Computed values

ordered Mg0.8Zn0.2O (space group R-3m, no. 166), Sb substitutional on Mg (Sb(Mg)) (site 2 of 2), 1 in 16 by DFT (PBE) (remark: doubtful: it includes the strain energy of another functional's geometry) -> energy of substitution 7.87 eV
Sc2InGaN4 (space group P21/m), Cd substituting for Ga, 1 in 4 by r2SCAN meta-GGA (remark: doubtful: it includes the strain energy of another functional's geometry) -> energy of substitution 2.48 eV
AlCu (space group R-3m, no. 166), Cd substitutional on Al (Cd(Al)), 1 in 16 by PBE+D3 (remark: doubtful: it includes the strain energy of another functional's geometry) -> energy of substitution 0.87 eV
HfZrTi2O8 (space group Imm2, no. 44), Sb substitutional on Ti (Sb(Ti)) (site 1 of 2), 1 in 6 by DFT (PBEsol) (remark: doubtful: it includes the strain energy of another functional's geometry) -> energy of substitution 6.66 eV
PdPb2 (space group I4/mcm), Ni substituting for Pd, 1 in 8 by DFT (PBE) -> energy of substitution 0.97 eV
Nb2AlC MAX phase (space group P63/mmc), Ge substituting for Al, 1 in 8 by MACE-MPA-0 (machine-learned potential) -> energy of substitution 0.23 eV
rhombohedral antimony, substitutional Pb impurity (Pb(Sb)), 1 in 32 by PET-OMAD-S (machine-learned potential) -> energy of substitution 0.12 eV
pyrite-type osmium diselenide, S substitutional on Se (S(Se)), 1 in 16 by DFT (PBE) (remark: doubtful: it includes the strain energy of another functional's geometry) -> energy of substitution -0.37 eV
MgZn2O3 (space group P3m1, no. 156), Al substitutional on Zn (Al(Zn)) (site 4 of 4), 1 in 12 by DFT (PBEsol) (remark: doubtful) -> energy of substitution -2.61 eV
WMo2C3 (space group P-6m2, no. 187), Cr substitutional on Mo (Cr(Mo)), 1 in 8 by r2SCAN meta-GGA -> energy of substitution 1.05 eV
Ca3VCAs2 (space group P-6m2, no. 187), Ta substitutional on vanadium (Ta(V)), 1 in 4 by MACE-MPA-0 (machine-learned potential) -> energy of substitution -0.66 eV
Na2CuP (space group Cmcm, no. 63), C substitutional on P (C(P)), 1 in 8 by DFT (PBEsol) -> energy of substitution 4.33 eV